Calculated properties

CaTl2I4 (C2/m), at 1 GPa by OFR2 → calculated E$_{g}$ (direct) 3.161 eV
In1 Na1 Te2 (C2) by DFT-HSE06 → calculated E$_{g}$ (direct) 1.427 eV
Ga3PAsSb (Imm2) by DFT-HSE06 → calculated E$_{g}$ (direct) 1.114 eV
H1 I1 O1 Sr1 (P6$_{3}$mc), -3% equibiaxial strain in (0001), other strain components zero by DFT-HSE06 → calculated E$_{g}$ (direct) 4.623 eV
GaAl3PAs3 (Cm) by LMBJ → calculated E$_{g}$ (direct) 2.338 eV
Cl2 Cs2 I2 Mg1 (I4/mmm) by DFT-r2SCAN → calculated E$_{g}$ (direct) 4.087 eV
ordered Sc$_{0.25}$In$_{0.25}$Al$_{0.5}$N (C2/m), +2% equibiaxial strain in (001), other strain components zero by DFT-HSE06 → calculated E$_{g}$ (direct) 3.229 eV
chalcopyrite ZnGeSb$_{2}$ by revPBE0 → calculated E$_{g}$ (direct) 1.003 eV
Cs3 O2 S2 Ta1 (Imm2), under 2 GPa pressure by DFT-PBEsol → calculated E$_{g}$ (direct) 3.341 eV
N1 O1 P1 (P-4) by AM05 → calculated E$_{g}$ (direct) 4.562 eV
Al4 As3 B1 P2 (R3m) by DFT-r2SCAN → calculated E$_{g}$ (direct) 0.845 eV
scheelite SrWO$_{4}$ (I4$_{1}$/a) by DD-PBE0 → calculated E$_{g}$ (direct) 7.288 eV
Al2 Se4 Te1 (I4/m), under 1.5 GPa pressure by DFT-HSE06 → calculated E$_{g}$ (direct) 2.599 eV
Cd1 Mg2 O3 (C2/c) by MVS → calculated E$_{g}$ (direct) 2.806 eV
Ag2Ga2STe3 (C2), at 4.5 GPa by AM05 → calculated E$_{g}$ (direct) 0.719 eV
Al2 Ga1 P2 Sb1 (I-4m2) by SCAN → calculated E$_{g}$ (direct) 1.367 eV
Bi1 La1 O6 Ti1 (P312) by DFT-HSE06 → calculated E$_{g}$ (direct) 3.540 eV
Al7 As3 P2 Sb2 (R3m) by WC → calculated E$_{g}$ (direct) 0.645 eV
Ga1 O4 Ta1 (Cmmm), +1% [010] uniaxial strain by DD-RSH-CAM → calculated E$_{g}$ (direct) 4.609 eV
Au2 Rb2 Te4 Th1 (C2/m), in the unit cell of K$_{2}$ThAu$_{2}$Te$_{4}$ by DFT-HSE06 → calculated E$_{g}$ (direct) 1.211 eV
ordered KLi$_{2}$P$_{0.5}$Sb$_{0.5}$ (Pmm2) by GW (G₀W₀@r2SCAN) → calculated E$_{g}$ (direct) 1.846 eV
Al1 Ga1 Se3 (R32), in the unit cell of GaAlS$_{3}$ by DFT-HSE06 → calculated E$_{g}$ (direct) 1.880 eV
Cl4 Ga1 S1 Ta1 (C2) by DFT-HSE06 → calculated E$_{g}$ (direct) 3.121 eV
AgCuHgGeSe4 (I-4), -0.5% biaxial strain in the (100) plane by DFT-HSE06 → calculated E$_{g}$ (direct) 0.411 eV